1. SiO2/Si(001) stack (structure 2), Si atom (bonded to 1 H at 1.65 Å, 1 O at 1.72 Å and 3 Si at 2.39 to 2.43 Å; bonded to the added H; 2.1 Å into the Si from the interface) at interstitial H (charge -1; 3.1 Å into the Si from the interface) in a stack: HSE06 ΔSCF (remark: atoms' shifts narrowly missed their lab check; one small model of the interface; the frozen core made Si's shifts 12% too large in test molecules) core-level Si 2p binding-energy shift (relative to the same atom without the defect) -1.02 eV